DFT results

Within DFT (PBEsol), the band of the C-C stretch of CH bonded to two C (mixed with the bend of CH bonded to two C; the highest in wavenumber of 4 such; 2 modes per cell) at the reacting site after the step O-H* + SiPh(OMe)3 → O-SiPh(OMe)2* + MeOH on amorphous SiO2 with 4.1 OH per nm² (1.5 nm² cell) (remark: one small patch, and a learned potential made the glass; the product may have lower forms) is found to have a mean length of the stretching bonds of 1.396 Å.